Calculated properties

Task: estimate the r²SCAN+rVV10 result for the (110) surface of Zn2Sn2Sb3As in C2 (remark: may be polar).
Answer: surface energy per unit area 0.73 J/m2

Task: estimate the r2SCAN meta-GGA result for Li3Cu3Ta2Te8 in R3m.
Answer: heat of formation -0.55 eV atom⁻¹